First-principles data

Crystal & Space group & Theory & Density [g/cm^3] & Formation energy ΔEcp relative to the most competing phases [meV/atom] & Cohesive energy Ec [eV per atom] & N(EF) [per eV per atom] \\
\hline
Ir3V2O10 & P42/mnm & DFT (r2SCAN) & 9.03 & 26 & 5.55 & 0.40 \\
Sn3Se5 & Pm & r2SCAN+rVV10 & 5.88 & 15 & 3.43 & 0.15 \\
CoMnHf2 & Fm-3m & DFT (r2SCAN) & 12.58 & 85 & 5.36 & 0.35 \\
GaRhMn & P3m1 & DFT (r2SCAN) & 9.10 & 32 & 4.36 & 0.26 \\